Simulation summary

Y5SiTe5 in C2/m; r²SCAN+rVV10; bulk modulus: 54 GPa
orthorhombic Cu3NiZn2 in Pmmm; r2SCAN; bulk modulus: 155 GPa
orthorhombic Se4SiV2 in Pnma; r2SCAN; bulk modulus: 61 GPa
monoclinic Hg2In4MnSn2 in P2/m; r2SCAN; bulk modulus: 46 GPa
Ta3Mo3N4 in Cm; r2SCAN; bulk modulus: 331 GPa
Bi4Ti3O12 in Pc; r²SCAN+U; bulk modulus: 85 GPa
HgZnSe2 in Pna21; r2SCAN; bulk modulus: 57 GPa
Sc3Os3Ge2B in P-6; r2SCAN; bulk modulus: 193 GPa
orthorhombic BTaW2 in Cmcm; r2SCAN; bulk modulus: 313 GPa
monoclinic La2O7Sc3 in C2/m; r2SCAN; bulk modulus: 169 GPa
rhombohedral BeO12W6 in R3; PBEsol; bulk modulus: 147 GPa
rhombohedral KO2Y in R-3m; r²SCAN+U; bulk modulus: 89 GPa
orthorhombic LaNiSn2 in Cmcm; r2SCAN; bulk modulus: 83 GPa
orthorhombic BrI2Li2Rb in Imm2; r²SCAN+rVV10; bulk modulus: 15 GPa
cubic Ta2TcW in Fm-3m; r2SCAN; bulk modulus: 266 GPa
cubic KO3W in Pm-3m; r2SCAN; bulk modulus: 226 GPa
orthorhombic Ga2LaNi in Cmcm; r2SCAN; bulk modulus: 90 GPa
rhombohedral LiMoO2 in R-3m; r²SCAN+U; bulk modulus: 101 GPa
cubic Co8Fe4Mn3Zn in Pm-3m; r2SCAN; bulk modulus: 181 GPa
tetragonal BaPt5Si in P4/mmm; PBEsol; bulk modulus: 157 GPa
cubic BIr3Sc in Pm-3m; r²SCAN+rVV10; bulk modulus: 264 GPa
Cu7MgGe8O24 in P2/m; r2SCAN; bulk modulus: 46 GPa
trigonal Br2SbSc2 in P-3m1; r2SCAN; bulk modulus: 21 GPa
K2GeH2 in P21/m; r2SCAN; bulk modulus: 16 GPa